Computed values

According to PBEsol on HSE06 geometries, substitutional copper on the titanium site (CuTi) in rutile TiO2 (charge -1, spin 1, about D2h symmetry, nucleus: Ti with 6 O at 1.90 to 1.99 Å, 2.92 Å from the atom with the most spin, mean of 2 alike) (remark: not checked against measurements) has a quadrupole coupling eQVzz/h of ⁴⁷Ti of -16.8 MHz.